1. As1 Fe1 S1(001) surface [P2_1/c, #14], 7.9 Å film: MACE-MPA-0 (machine-learned potential) surface formation energy 1.20 J/m²
2. Ag3Br2I [I4/mmm], (110) surface, 11.6 Å film: PBE+D3 (remark: doubtful: it includes the strain energy of another functional's geometry) surface formation energy 0.31 J/m²
3. Bi1 Na1 S2(11-20) surface [R-3m, #166], 6.1 Å film: GGA-PBE surface formation energy 0.61 J/m²
4. ordered W0.5Mo0.5Ge0.5Si1.5(110) surface [P4mm, #99], 9.1 Å film: GGA-PBEsol surface formation energy 2.31 J/m²
5. Ag [Fm-3m], (111) surface, 7.2 Å film: PET-OMAD-S (machine-learned potential) surface formation energy 1.00 J/m² [observed: Ag (Fm-3m): mean surface energy 1.14 J/m² (crystal-vapour)]
6. Ge3 S1 Se1 Te1(010) surface [Cm, #8], 7.9 Å film: DFT-LDA (remark: doubtful: it includes the strain energy of another functional's geometry) surface formation energy 0.42 J/m²
7. Fe1 Ni3(100) surface [I4/mmm, #139], 7.1 Å film: PET-OMat-S (machine-learned potential) surface formation energy 2.47 J/m²
8. Al1 As1 Cr2(100) surface [P2_1, #4], 9.3 Å film: SevenNet-l3i5 (machine-learned potential) surface formation energy 1.42 J/m²
9. bcc Mo(001) surface, 9.4 Å film: r2SCAN meta-GGA surface formation energy 3.44 J/m² [observed: Mo (Im-3m): mean surface energy 1.96 J/m² (at melting point)]
10. Co1 Cu1 Ni1(010) surface [Imm2, #44], 7.2 Å film: r2SCAN meta-GGA (remark: doubtful: it includes the strain energy of another functional's geometry) surface formation energy 2.09 J/m²
11. beta-Sn(110) surface [I4_1/amd, #141], 6.2 Å film: MACE-MPA-0 (machine-learned potential) surface formation energy 0.48 J/m² [observed: Sn (I41/amd): mean surface energy 0.673 J/m² (at melting point, in vacuum, zero creep)]
12. Ta2O5 [Pmmn], (010) surface, 6.5 Å film: SevenNet-0 (machine-learned potential) surface formation energy 0.61 J/m²
13. Ge1 Hf1 Ni1 Si1(100) surface [Pmn2_1, #31], 7.8 Å film: MACE-MPA-0 (machine-learned potential) surface formation energy 1.39 J/m²
14. TaP [P-6m2], (11-20) surface, 11.6 Å film: GGA-PBE surface formation energy 2.55 J/m²
15. chalcopyrite CuGaSe2 [I-42d], (110) surface, 6.0 Å film: rev-vdW-DF2 (remark: doubtful: it includes the strain energy of another functional's geometry) surface formation energy 0.47 J/m²
16. As1 In5 N2 P2(100) surface [I-4m2, #119], 5.9 Å film: GGA-PBEsol surface formation energy 0.76 J/m²
17. Al1 As3 Ga2(100) surface [Imm2, #44], 6.1 Å film: PBEsol+D3(BJ) (remark: doubtful: it includes the strain energy of another functional's geometry) surface formation energy 1.05 J/m²
18. Li1 Nb1 O2(11-20) surface [P6_3/mmc, #194], 7.2 Å film: GGA-PBE (remark: doubtful: it includes the strain energy of another functional's geometry) surface formation energy 2.23 J/m²
19. Ta1 V1(100) surface [Cmmm, #65], 4.8 Å film: MACE-MPA-0 (machine-learned potential) surface formation energy 2.46 J/m²
20. L21 Ru2FeSn(110) surface, 8.7 Å film: SevenNet-l3i5 (machine-learned potential) surface formation energy 1.60 J/m²
21. Cu2 Sb1(001) surface [P4/nmm, #129], 18.4 Å film: GGA-PBE (remark: doubtful) surface formation energy 0.46 J/m²
22. corundum V2O3(0001) surface, 4.7 Å film: CHGNet 0.3.0 (machine-learned potential) surface formation energy 0.97 J/m²
23. Au1 Cu1 Sn2(010) surface [Imm2, #44], 5.2 Å film: GGA-PBEsol surface formation energy 1.13 J/m²
24. Hf1 N3 Ti1 Zr1(010) surface [Imm2, #44], 9.0 Å film: GGA-PBE surface formation energy 1.36 J/m²
25. ordered ZnS0.5Se0.5(11-20) surface [R3m, #160], 4.0 Å film: revPBE+D3(BJ) (remark: doubtful: it includes the strain energy of another functional's geometry) surface formation energy 0.58 J/m²
26. ordered RuP0.5As0.5(010) surface [Pmc2_1, #26], 6.5 Å film: GGA-PBE surface formation energy 1.88 J/m²
27. α-PbF2(010) surface [Pnma, #62], 3.9 Å film: GGA-PBE (remark: doubtful: it includes the strain energy of another functional's geometry) surface formation energy 0.33 J/m²
28. O4 Ti1 V1(010) surface [Cmmm, #65], 13.0 Å film: vdW-DF (remark: doubtful: it includes the strain energy of another functional's geometry) surface formation energy 0.38 J/m²
29. MoN [P63/mmc], (10-10) surface, 9.8 Å film: GGA-PBEsol surface formation energy 2.28 J/m²
30. ordered W0.5Mo0.5(010) surface [Cmmm, #65], 9.0 Å film: GGA-PBE surface formation energy 3.06 J/m²
31. Ge1 Nb1 Si3 Ti1(100) surface [C2, #5], 8.4 Å film: GGA-PBEsol surface formation energy 2.04 J/m²
32. Ge2 Ni1 Ti1(100) surface [Pmn2_1, #31], 3.9 Å film: GGA-PBEsol surface formation energy 1.27 J/m²